## PbTe3 (Im-3m)
r2SCAN+rVV10 results
Pb 6s orbital occupancy per atom: 1.9
Pb 6s-band center vs. EF (occupied states): -7.96 eV
Pb 6p orbital occupancy per atom: 1.9
Te 5s orbital occupancy per atom: 1.9
Te 5s-band center vs. EF (occupied states): -11.27 eV
Te 5p orbital occupancy per atom: 4.1

## Ac₂AsO₂ (No. 2)
DFT (r2SCAN) results
As 4p orbital occupancy per atom: 3.6
normalized first moment of the occupied As 4p projected density of states about the VBM: -1.28 eV
O 2p orbital occupancy per atom: 4.6
normalized first moment of the occupied O 2p projected density of states about the VBM: -3.12 eV

## YScAu2Si2 (P3m1)
DFT (r2SCAN) results
Si 3p orbital occupancy per atom: 3.3
Si 3p-band center vs. EF (occupied states): -3.80 eV

## Y₁₂Fe₆In (No. 204)
DFT (r2SCAN) results
Y 4d orbital occupancy per atom: 2.1
Y 4d-band center vs. EF (occupied states): -1.42 eV
Fe 3d orbital occupancy per atom: 6.8
Fe 3d-band center vs. EF (occupied states): -2.23 eV
In 5s orbital occupancy per atom: 1.2
In 5s-band center vs. EF (occupied states): -5.57 eV

## PbFCl-type lanthanum fluoride selenide
DFT (r2SCAN) results
F 2p orbital occupancy per atom: 5.5
normalized first moment of the occupied F 2p projected density of states about the VBM: -5.65 eV

## Ac₂CoSi₃ (No. 69)
DFT (r2SCAN) results
Si 3p orbital occupancy per atom: 2.9
Si 3p-band center vs. EF (occupied states): -2.99 eV

## ScCoCuSi₂ (No. 119)
DFT (r2SCAN) results
Sc 3d orbital occupancy per atom: 2.0
Sc 3d-band center vs. EF (occupied states): -2.30 eV
Co 3d orbital occupancy per atom: 7.9
Co 3d-band center vs. EF (occupied states): -2.35 eV
Cu 3d orbital occupancy per atom: 9.7
Cu 3d-band center vs. EF (occupied states): -4.30 eV

## C₈H₈Br₂O₂ (No. 14)
r2SCAN+rVV10 results
Br 4p orbital occupancy per atom: 5.0
normalized first moment of the occupied Br 4p projected density of states about the VBM: -2.93 eV

## La₂PtGe₃ (No. 69)
DFT (r2SCAN) results
Ge 4s orbital occupancy per atom: 1.3
Ge 4s-band center vs. EF (occupied states): -9.13 eV
Ge 4p orbital occupancy per atom: 2.8
Ge 4p-band center vs. EF (occupied states): -3.18 eV

## ordered LaSn₀.₂₅Si₀.₇₅ (No. 8)
DFT (r2SCAN) results
Sn 5p orbital occupancy per atom: 2.7
Sn 5p-band center vs. EF (occupied states): -2.31 eV
Si 3p orbital occupancy per atom: 2.8
Si 3p-band center vs. EF (occupied states): -2.45 eV

## HfMn4Ga (F-43m)
DFT (r2SCAN) results
Ga 4p orbital occupancy per atom: 2.7
Ga 4p-band center vs. EF (occupied states): -3.42 eV

## TeSe₃O₉ (No. 9)
DFT (r2SCAN) results
O 2p orbital occupancy per atom: 4.8
normalized first moment of the occupied O 2p projected density of states about the VBM: -2.75 eV